Computed values

SrAlSnH(11-20) [No. 156], 6.7 Å film
functional: HSE06
VBM depth below vacuum: 4.1 eV

α-quartz SiO2(0001), 12.7 Å film
functional: r²SCAN
VBM depth below vacuum: 8.7 eV
expt.: SiO2 (amorphous): ionisation energy = 9.4 eV

BeZn2S2Se(010) [No. 44], 16.7 Å film
functional: r²SCAN
mean nearest-neighbour (NN) spacing: 2.195 Å
z_max − z_min of the slab's atomic positions: 14.93 Å
shortest interatomic contact: 2.079 Å

In3Ga3SeS2Te3, two-dimensional crystal
functional: GGA-PBEsol
calculated band gap: 0.2 eV

K2NiF4-type Ba2RuO4(001), 20.0 Å film
functional: LDA
remark: doubtful: it includes the strain energy of another functional's geometry
surface energy per unit area: 0.6 J m⁻²

TiVSi4(010) [No. 38], 3.5 Å film
functional: BLYP
calculated band gap: 0.0 eV

Ti4CN3 [No. 166]
functional: PET-OMat-S (machine-learned potential)
heat of formation: -1.6 eV/atom

2H-WSSe [No. 186]
functional: r2SCAN+D3(BJ)
hole effective mass (harmonic mean over directions): 0.715 m_e